platinum nickel germanide (PtNiGe2) in Pmn21, No. 31, (100) face, 7.2 Å thin film; r2SCAN+rVV10; near-Fermi-level density of states (DOS, window half-width ≈ 0.2 eV) 0.470 states/eV per atom
infinite-layer CaCuO2, neutral antisite Cu on the Ca sublattice, vs. pure elements, 32 atoms/cell; DFT (PBE) (remark: doubtful: it includes the strain energy of another functional's geometry); formation enthalpy 6.54 eV
anatase-type tin dioxide in I41/amd, No. 141, (100) face, 6.0 Å thin film; HSE06@PBE; conduction band minimum below the vacuum level 4.95 eV; vs measured: SnO2 (rutile, P42/mnm): electron affinity = 4.5 eV (approximate, from conduction band minimum versus vacuum)
cadmium tin oxide (Cd2Sn3O8) in C2/m, No. 12, (110) face, 10.9 Å thin film; PBE0@PBE; IP 8.45 eV